{"compound": "orthorhombic TiTaIrRu5", "space_group": "Pmm2, No. 25", "system": "on the lattice of TiTaIrCo5", "method": "r2SCAN", "mean nearest-neighbor separation [angstrom]": 2.545, "avg. NN distance at the Ru site (12 neighbors) [angstrom]": 2.567}
{"compound": "monoclinic C4O2S4", "space_group": "P21/c, No. 14", "system": "at 1 GPa", "method": "r²SCAN+D3(BJ)", "average electron effective mass [m₀]": 2.74}
{"compound": "orthorhombic caesium uranate", "space_group": "Cmmm, No. 65", "method": "PBEsol+U", "cell volume per atom [A^3/atom]": 26.2}
{"compound": "tetragonal Zr6RuRh", "space_group": "I4/mmm, No. 139", "system": "-3.6% biaxial strain in the (001) plane", "method": "r²SCAN+rVV10", "average DOS within approximately ±0.2 eV of the Fermi level [states/eV per atom]": 0.920, "E_strain [meV/atom]": 31.75, "average in-plane normal stress (+ tensile, − compressive) [GPa]": -6.636}
{"compound": "Ca3ScNSb2", "space_group": "Immm", "system": "+1% uniaxial strain along [010]", "method": "MACE-MPA-0 (machine-learned potential)", "cell volume per atom [A^3/atom]": 24.7}
{"compound": "trigonal CsKSF6", "space_group": "P312, No. 149", "method": "r2SCAN", "median of the optical transition energies [eV]": 8.904}
{"compound": "tetragonal Cr4Mg", "space_group": "I4/m, No. 87", "system": "on the lattice of Cr4Al", "method": "r2SCAN", "c33 [GPa]": 394.1, "c44 [GPa]": 47.51, "Poisson's ratio from the Hill-averaged bulk and shear moduli": 0.383, "polycrystalline longitudinal elastic wave velocity vl [km s⁻¹]": 6.906, "isotropic aggregate VS [km s⁻¹]": 3.010, "Debye temperature from elastic constants [K]": 444.3}
{"compound": "monoclinic Co2NiPd", "space_group": "P21/m, No. 11", "system": "on the lattice of Co2NiCu", "method": "BEEF-vdW", "net magnetization [μB/atom]": 1.06}
{"compound": "orthorhombic Mg2VO3", "space_group": "Immm, No. 71", "method": "PBEsol+U", "net magnetization [μB/atom]": 0.00}
{"compound": "orthorhombic FePt3Ni2", "space_group": "Cmmm, No. 65", "method": "r2SCAN", "polycrystalline longitudinal elastic wave velocity vl [km s⁻¹]": 4.845, "isotropic aggregate VS [km s⁻¹]": 2.563, "Debye temperature from elastic constants [K]": 359.2}
{"compound": "Sn3Se4", "space_group": "Pbam", "method": "HSE06", "computed energy band gap [eV]": 0.00}
{"compound": "monoclinic NaP3O8", "space_group": "C2/m, No. 12", "method": "DD-r²SCANH", "energy at which optical absorption first reaches 10 per micrometre [eV]": 10.49, "reflectivity R(λ = 589 nm) [%]": 4.292, "index of refraction n for 589 nm light": 1.523, "extinction coefficient k at 589 nm": 0.000, "index of refraction n for 193 nm light": 1.589, "extinction coefficient k at 193 nm": 0.000}